Crystal, System, Functional, Remark, Segregation energy from the film's middle (negative if favorable) [eV per Sm]
a free-standing (001) film of 6 cation layers cut from polar orthorhombic (Pca21) HfO2, "polar axis c, 1×2 cell, with 2 × (OH⁻ added on the positive face and H⁺ added on the negative face), doped with 2 Sm for Hf and 1 O vacancy per 52 Å² cell, dopants in the outermost cation layer at the polarization's positive face", PBEsol on r²SCAN+rVV10 geometries, the same calculation in r2SCAN+rVV10 missed its lab check; includes a lasting rearrangement of the host; the doped film is only metastable with the dopants in the middle, -0.353